Q: What does r²SCAN give for Al3PdTa2(10-10) [P63/mmc] (film thickness 4.5 Å)?
A: The average nearest-neighbour interatomic distance is 2.566 Å, the geometric slab thickness excluding atomic radii is 3.232 Å and the minimum atomic pair distance r_min is 2.478 Å.

Q: What does HSE give for K4H3F(100) [I4/mmm] (film thickness 5.5 Å)?
A: The calculated E_g (direct) is 3.978 eV.

Task: estimate the r²SCAN+rVV10 result for a Se-on-At substitution in ThFr2At6 [Fm-3m] (site fraction 1/24) (remark: doubtful: it includes the strain energy of another functional's geometry).
Answer: substitutional energy 1.81 eV

Task: estimate the r²SCAN result for Bi4Pt2Rh [C2/m].
Answer: density of states within about 0.2 eV of the Fermi energy 0.469 states/eV per atom

Task: estimate the GGA-PBEsol result for Mo2CoNi [P4/mmm].
Answer: density of states within about 0.4 eV of the Fermi energy 0.935 states/eV per atom and maximum atom-resolved spin moment 0.000 μB

Task: estimate the r²SCAN result for Cu2Pt3W(110) [P4/mmm] (film thickness 5.9 Å).
Answer: surface energy γ 2.34 J/m^2

Task: estimate the r²SCAN+D3(BJ)-ATM result for RbICl(100) [P-1] (film thickness 4.6 Å).
Answer: IP 5.70 eV

Task: estimate the HSE result for Sn2La4O(100) [I4/mmm] (film thickness 7.2 Å).
Answer: WF 2.91 eV

Task: estimate the HSE result for Ca substituting for Ba in Ba2WInO6 [Fm-3m] (1 in 8) (remark: doubtful: the cells may be in different spin or electronic states, so their differences needn't come from the stated change).
Answer: density of states within about 0.4 eV of the Fermi energy 0.495 states/eV per atom

Task: estimate the OFR2 result for a neutral Hf antisite on the Sc site in HfScN2 [R-3m] (28 atoms per supercell) (remark: doubtful).
Answer: density of states within about 0.4 eV of the Fermi energy 0.221 states/eV per atom

Task: estimate the r²SCAN result for a Bi-on-Sn substitution in SnAg3La4 [I4/mmm] (site fraction 1/4).
Answer: lattice parameter a 5.445 Å, cell parameter along the c axis 15.56 Å, ⟨d⟩ from the doped site to its 8 NNs 3.409 Å and volume change per atom 0.299 %

Q: What does r²SCAN+D3(BJ)-ATM give for the (001) surface of LiBeN [P21/c] (9.4 Å film)?
A: The IP is 5.12 eV.

Q: What does r²SCAN+SOC give for the (100) surface of LaAuZn2Si [Imm2] (12.7 Å film)?
A: The WF is 3.84 eV.

Q: What does r²SCAN+D3(BJ) give for the (100) surface of Ag2HgGeSe4 [I-42m] (11.8 Å film)?
A: The surface energy γ is 0.54 J/m^2.

Q: What does HSE give for L21 GaNi2Ta(110) (film thickness 10.4 Å) (remark: doubtful: it includes the strain energy of another functional's geometry)?
A: The surface energy γ is 2.17 J/m^2.

Q: What does PET-OMat-S (machine-learned potential) give for Co3Mo2Nb2 [P3m1]?
A: The bulk modulus is 206 GPa.